compound & case & theory & remark & energy of the 0/-2 transition level relative to the valence-band edge of In0.5Ga0.5As [eV] \\
\hline
an As dangling bond (backed by one As, one Ga and one In) with Se in place of the As near the interface of Al2O3 on As-terminated In0.5Ga0.5As(001) & 0.9 Å into the In0.5Ga0.5As from interface 1, the upper As-terminated (001) face of In0.5Ga0.5As against Al2O3 & hybrid DFT (HSE06) & one site in one model; includes a wider rearrangement of the stack; this method missed its lab check & 0.46 \\